First-principles data

## NbSi2 (space group P6222)
PBEsol + non-self-consistent spin-orbit coupling on rescaled r²SCAN geometries results
bulk density of states at the Fermi level: 0.354 states/(eV atom)

## titanium trialuminide (space group I4/mmm), D0_22 structure
RPBE on rescaled r²SCAN geometries results
bulk density of states at the Fermi level: 0.438 states/(eV atom)

## gold (space group Fm-3m)
RPBE on rescaled r²SCAN geometries results
bulk density of states at the Fermi level: 0.295 states/(eV atom)

## tungsten monocarbide (space group P-6m2)
PBEsol on rescaled r²SCAN geometries results
bulk density of states at the Fermi level: 0.150 states/(eV atom)

## W (space group Im-3m)
PBEsol + non-self-consistent spin-orbit coupling on rescaled r²SCAN geometries results
bulk density of states at the Fermi level: 0.411 states/(eV atom)

## cobalt monoaluminide (space group Pm-3m)
r²SCAN on rescaled PBEsol geometries results
bulk density of states at the Fermi level: 0.299 states/(eV atom)

## tantalum disilicide (space group P6222)
PBEsol on rescaled r²SCAN geometries results
bulk density of states at the Fermi level: 0.326 states/(eV atom)